First-principles data

compound; symmetry; case; method; remark; result
Ta₂CrS₅Se; Cm, #8; sheet, 2 monolayers; rVV10; doubtful; E_vac − EF 5.91 eV
Pt8Sb; I4/mmm; neutral Sb-on-Pt antisite (next to 11 Pt and 1 Sb), 27-atom cell, Sb-rich; PET-OMat-S (machine-learned potential); -; energy of formation -0.25 eV
NbMo2SSe5; -; neutral Se vacancy (site 1 of 5) in a sheet, 27-atom cell; HSE12; doubtful; E_vac − EF 5.66 eV
AgCoCl₃; Cmc2₁, #36; sheet, 1 monolayer; HISS; not the ground state; E_vac − E_VBM 8.14 eV
SrYSe₂F; P4/nmm, #129; (100) facet, 6.1 Å thin film; HSE; -; calculated direct band gap 0.275 eV
TiMnFePt; F-43m; -; optPBE-vdW; -; calculated band gap Eg 0.00 eV
NiCu₂; P-3m1, #164; (10-11) facet, 10.2 Å thin film; r²SCAN; -; γ_surf 1.82 J m-2
Cs₂CuMnCl₆; I4/mmm, #139; (100) facet, 7.2 Å thin film; HSE; -; maximum spin magnetic moment on a single atom 4.072 μ_B
Sc₂Co₃Al; -; (10-10) film, ca. 9 Å thick, in the ordered crystal's own setting, outermost Co sites occupied by Ni; LDA; doubtful; E_vac − EF 3.04 eV
TiPt₂Al; P4/mmm, #123; (110) facet, 4.0 Å thin film; r²SCAN+SOC; -; E_vac − EF 4.59 eV
ZnGaNO; Pmc2₁, #26; (010) facet, 11.2 Å thin film; HSE12s; doubtful: it includes the strain energy of another functional's geometry; γ_surf 1.48 J m-2
TiAg₂Al; P4/mmm, #123; -; HSE; doubtful: it includes the strain energy of another functional's geometry; ΔEf -0.03 eV atom⁻¹
ordered Zr₀.₅Ti₀.₅Se₂; P2/m, #10; substitutional Sb on the Zr site (Sb_Zr), 1 in every 4 substituted; r²SCAN+rVV10; -; "unit-cell edge length a 6.074 Å; lattice parameter b 3.695 Å; unit-cell parameter c 6.422 Å; avg. dopant–NN distance (6 neighbors) 2.724 Å; relative change in volume per atom 0.761 %"
RhZn; -; (110) film, about 10 Å thick, with Ni for the outermost Rh; GGA-PBEsol; -; "average nearest-neighbor distance ⟨dNN⟩ 2.492 Å; thickness between the outermost atoms 8.403 Å; distance from a substituted site to the nearest host atom in the film 2.418 Å"
CaIrP; -; (100) film, roughly 8 angstroms thick, using the ordered phase's crystallographic axes; GGA-PBEsol; -; "unit-cell edge length a 4.132 Å; lattice parameter b 13.21 Å; average nearest-neighbor distance ⟨dNN⟩ 2.466 Å; thickness between the outermost atoms 6.793 Å"
LaIr₄Ge₆; I-42m, #121; (001) facet, 13.4 Å thin film; r²SCAN+SOC; -; mean density of states in a window of roughly ±0.2 eV centred on EF 0.469 states/eV per atom
WCo₃Ni₄; I4/mmm, #139; neutral H at an interstitial site (Hᵢ), supercell size: 32 atoms; r²SCAN; -; largest displacement of a host atom 0.037 Å
AlB₃N₃As; Pm, #6; -; LDA; -; mean density of states in a window of roughly ±0.4 eV centred on EF 0.161 states/eV per atom
Ba₂CuWO₆; I4/mmm, #139; neutral F at an interstitial site (Fᵢ), supercell size: 30 atoms; PBEsol+DMFT; -; "largest lasting magnetic moment of any d shell in the paramagnetic regime 0.915 μ_B; largest instantaneous d-electron local moment 0.975 μ_B"
InSn; P-6m2, #187; -; r²SCAN+SOC; doubtful; mean density of states in a window of roughly ±0.4 eV centred on EF 0.461 states/eV per atom
Ta2W2Mo; R-3m; (11-20) surface, 9.0 Å film; HSE; -; E_vac − EF 4.81 eV
Ta₃Mo₅; Im-3m, #229; neutral Ta vacancy (V_Ta), supercell size: 32 atoms; r²SCAN+D3(BJ)+SOC; -; mean density of states in a window of roughly ±0.4 eV centred on EF 0.663 states/eV per atom
HfAuN; I4/mmm; -; MACE-MPA-0 (machine-learned potential); -; V/N 16.1 A^3/atom
Ba2Ag2Cu2SeS3; Cm; -; MACE-MPA-0 (machine-learned potential); doubtful: the cell and its end members may not have kept one structure; mixing enthalpy with respect to Cmme BaAgCuSe₂ and Cmme BaAgCuS₂ 0.999 meV per atom
LiNbO3-type lithium tantalate; -; substitutional S on the O site (S_O), 1 in every 24 substituted; r²SCAN+D3(BJ)-ATM; doubtful: the cell isn't fully relaxed; substitution energy 4.47 eV
Au₄InSi; P-1, #2; -; GGA-PBEsol; -; "unit-cell edge length a 4.484 Å; lattice parameter b 6.622 Å; unit-cell parameter c 7.716 Å; D_calc 13.90 g cm⁻³; average nearest-neighbor distance ⟨dNN⟩ 2.534 Å; shortest interatomic distance 2.434 Å"
V₂Ti₂O₇; P-1, #2; (010) facet, 5.0 Å thin film; HSE; -; calculated band gap Eg 2.81 eV
ordered Ba₀.₅Sr₀.₅WO₄; I-4m2, #119; neutral O vacancy (V_O) (site 2 of 2), 36-atom supercell, referenced to the pure elements; rev-vdW-DF2; doubtful: it includes the strain energy of another functional's geometry; energy of formation 5.20 eV
BaPd₂SnSb; P2₁/m, #11; (010) facet, 7.0 Å thin film; r²SCAN; -; mean density of states in a window of roughly ±0.2 eV centred on EF 0.590 states/eV per atom
MgMoF₆; C2/m, #12; sheet, 1 monolayer; vdW-DF-C09; -; net magnetization 0.25 μB/atom
In₂TeS₄; I4/m, #87; neutral In vacancy (V_In), 28-atom supercell, referenced to the pure elements; HSE; doubtful: it includes the strain energy of another functional's geometry; energy of formation 4.25 eV
Ti₂TaNb₈; C2/m, #12; (100) facet, 11.6 Å thin film; GGA-PBEsol; -; γ_surf 2.44 J m-2